{"formula": "Mg₂AgGaTe₄", "sg": "I4̄2m", "xc": "hybrid DFT (HSE06)", "lowest optical phonon frequency at Γ (imaginary shown as negative) [cm^-1]": 41.36}
{"formula": "TaNb₂Cr₂Mo", "sg": "Cmmm", "case": "(010) biaxial strain, ε_∥ = +2.4%, ε_⊥ = 0", "xc": "DFT-PBEsol", "remark": "without LO-TO splitting", "top zone-centre optical mode [cm^-1]": 234}
{"formula": "BaSr₂NiO₄", "sg": "C2/c", "case": "at 2.5 GPa", "xc": "rigid-ion Morse (force field)", "volume per atom [Å^3/atom]": 16.4}
{"formula": "LiLaTe₂", "sg": "P3̄m1", "xc": "evGW0@r2SCAN", "calculated electronic band gap [eV]": 2.01}
{"formula": "SrMg₂Sn₂", "sg": "I4/mmm", "xc": "hybrid DFT (HSE06)", "elastic tensor component C33 [GPa]": 49.00, "elastic tensor component C44 [GPa]": 1.64, "Poisson's ratio ν_H in the Hill approximation": 0.441, "speed of sound (longitudinal, polycrystalline) [km/s]": 2.933, "transverse acoustic velocity v_T in polycrystalline form [km/s]": 0.950, "θ_D from elastic constants [K]": 104.6}
{"formula": "PdNi2Ge4", "sg": "R-3m", "case": "+3% biaxial strain in the (0001) plane", "xc": "AM05", "density of states within about 0.2 eV of the Fermi energy [states/eV per atom]": 0.360}
{"formula": "HgZnSe₂", "sg": "I4̄2d", "xc": "SCAN+rVV10", "volume per atom [Å^3/atom]": 25.3}
{"formula": "Zn2SeS", "sg": "P-4m2", "case": "4 + 4 superlattice", "xc": "DFT (r2SCAN)", "volume per atom [Å^3/atom]": 21.1}